Compound	Space group	Case	Method	Remark	Mean atomic volume [Å³/atom]
Si2C3	R3m	at 6 GPa	r2SCAN+rVV10	doubtful: the cells may differ in a second way, such as a distortion that only some of them made, so their differences needn't come from the stated change	9.1